DFT results

According to r²SCAN, Sr5Zn6 (Cmmm) has a bandwidth of hyperbolic dispersion of 0.00 eV and an interband ε2 averaged over 800–2500 nm of 31.

At the r2SCAN+U level, CoCr2TiO6 (R3) shows a total magnetic moment per atom of 0.3 μ_B/atom.

At the r²SCAN level, YPd6Zn (P4/mmm) shows an atomic volume of 16 Å^3/atom.

According to r2SCAN+rVV10, Pb6SeS5 (C2/m) has a shortest Pb–S bond length of 2.93 angstrom and a shortest Pb–Se bond length of 3.03 angstrom.

At the r²SCAN level, AgCuF4 (P21/c) shows an electron density-of-states effective mass of 6.3 m₀, an effective DOS Nc (T = 300 K) of 3.9e+20 cm⁻³, a ΔE to next CB (same spin) of 0.00 eV, a hole effective mass of 5.5 m₀, a mdh* of 5.5 m₀ and a NV (300 K) of 3.2e+20 cm⁻³.

At the r²SCAN level, SrRuGa4 (Pmma) shows a number of 4d electrons per ruthenium atom in filled states of 7.5, a ruthenium 4d band centre (filled states only, Fermi level at zero) of -2.31 eV, a number of 4s electrons per gallium atom in filled states of 1.2, a gallium 4s band centre (filled states only, Fermi level at zero) of -6.07 eV, a number of 4p electrons per gallium atom in filled states of 2.1 and a gallium 4p band centre (filled states only, Fermi level at zero) of -3.01 eV.

According to r2SCAN+U+rVV10, Rb2TlMoCl6 (P21/m) has an average Bader charge of Rb of 0.88 e, an average Bader charge of Tl of 0.76 e, an average Bader charge of Mo of 1.74 e and an average Bader charge of Cl of -0.71 e.

At the r²SCAN level, Ba2Pd4GaGe3 (P-4m2) shows an imaginary part of the interband dielectric function at 0.5 eV of 83, an imaginary part of the interband dielectric function at 0.75 eV of 53, an imaginary part of the interband dielectric function at 1 eV of 34, an imaginary part of the interband dielectric function at 1.25 eV of 25, an imaginary part of the interband dielectric function at 1.5 eV of 22 and an imaginary part of the interband dielectric function at 2 eV of 11.

According to r²SCAN, Y2Sc3Si4 (Pnma) has an electric field gradient (EFG) Vzz at yttrium nuclei of 4.30 ×10²¹ V/m² and an electric field gradient asymmetry η at the yttrium nucleus of 0.07.

At the r²SCAN level, YScNiCu (Amm2) shows a mean Bader atomic volume of yttrium of 16.4 Å^3, a mean Bader atomic volume of scandium of 12.8 Å^3, a mean Bader atomic volume of nickel of 23.4 Å^3 and a mean Bader atomic volume of copper of 22.8 Å^3.

At the HSE level, K2Hg2Te2Se (C2/m) shows a theoretical min. direct gap of 1.40 eV, a theoretical Eg (with SOC) of 0.95 eV and a theoretical smallest direct gap including spin–orbit coupling (SOC) of 1.18 eV.

At the r²SCAN level, hcp europium shows a bare intraband plasma frequency ħω_p of 1.66 eV, a minimum unscreened plasma energy over polarizations of 1.25 eV, a lowest plasmon excitation energy of 4.87 eV, a transparency window width above the plasmon energy of 0.00 eV, a negative of the ratio of the real to the imaginary part of the permittivity at 633 nm of 0.12 and an αs (opaque sample) of 48 %.

At the r²SCAN level, LaRhCuSn2 (P4/nmm) shows an ε1 at 633 nm of -2.3 and an imaginary permittivity ε″ at 633 nm of 20.

At the r²SCAN level, La3MnAlS7 (P63) shows an average spin moment ms per Mn site including the moments it induces of 4.91 Bohr magnetons.

At the r2SCAN+U level, Sr9Ni7O21 (R-3c) shows a ∂Eg/∂p of -7.3 meV/GPa, a theoretical volumetric deformation potential of the energy gap of 0.84 eV, a theoretical change in the smallest direct energy gap per unit volumetric strain of 0.62 eV, a d(log moment)/d(log volume) of 0.15 and a bulk modulus of 115 GPa.

At the r²SCAN level, HfTiPd4 (C2/m) shows a hafnium 5d density of states at the Fermi energy per eV per hafnium atom of 0.68, a titanium 3d density of states at the Fermi energy per eV per titanium atom of 0.97 and a palladium 4d density of states at the Fermi energy per eV per palladium atom of 0.13.